Simulation summary

r²SCAN predicts that Ir solute in nickel monoaluminide (NiAl) [Pm-3m, cubic] (rich limits from the elemental reference phases or the onset of spontaneous vacancy formation, neglecting secondary compound phases) (remark: this method missed its lab check) has an activation energy for Ni-vacancy-mediated diffusion at equilibrium under Ni-rich conditions, referenced to the most stable site of 4.54 eV and an activation energy for Ni-vacancy-mediated diffusion at equilibrium under Al-rich conditions, referenced to the most stable site of 3.48 eV.